Calculated properties

Task: estimate the HSE06-D3(BJ)//r2SCAN+rVV10 result for the reaction O-H* + WCl5 → O-WCl4* + HCl at a full inhibitor layer of bis(dimethylamino)dimethylsilane (bound by SiMe2(NMe2)2 + H* → SiC4H12N* + C2H7N; 2.1 per nm²), less one molecule per cell, on amorphous SiO2 film surface with an areal OH density of 4.1/nm² (1.45 nm² surface unit cell) (remark: not checked against measurements; one patch of a glass that a learned potential made; the reference layer relaxed to a lower form; the slab has a lower form).
Answer: transition-state energy referenced to the reactants at infinite separation 0.01 eV, E_a from the adsorbed state 0.99 eV, inhibitor-induced shift in transition-state energy (inhibited minus uninhibited surface, each at its best site) 0.56 eV, reaction energy from the separated reactants to the adsorbed products -0.54 eV and ΔE_r for non-interacting reactants going to non-interacting products -0.48 eV